Simulation summary

With ωB97M-V//ωB97X-D3(BJ), we obtain for the gas-phase formation of TaH(CH3)3Cl and GeH3Cl from Ta(CH3)3Cl2 and GeH4 via ligand exchange a κ_Eckart (highest TS, 100 °C) of 1, a κ_Eckart (highest TS, 200 °C) of 1, a κ_Eckart (highest TS, 300 °C) of 1 and a κ_Eckart (highest TS, 400 °C) of 1.
With ωB97M-V//ωB97X-D3(BJ), we obtain for the gas-phase insertion MoCp2Cl2 + SiF2 → Mo(SiClF2)Cp2Cl (remark: spin-contaminated) a κ_Eckart (highest TS, 100 °C) of 1.2, a κ_Eckart (highest TS, 200 °C) of 1.1, a κ_Eckart (highest TS, 300 °C) of 1.1 and a κ_Eckart (highest TS, 400 °C) of 1.
With ωB97M-V//ωB97X-D3(BJ), we obtain for the gas-phase formation of Rh(CH3CH2O)(CO)2 and CH3CHCH2 from Rh(CH2CHCH2)(CO)2 and CH3CH2OH by protonolysis a κ_Eckart (highest TS, 100 °C) of 1, a κ_Eckart (highest TS, 200 °C) of 1, a κ_Eckart (highest TS, 300 °C) of 1 and a κ_Eckart (highest TS, 400 °C) of 1.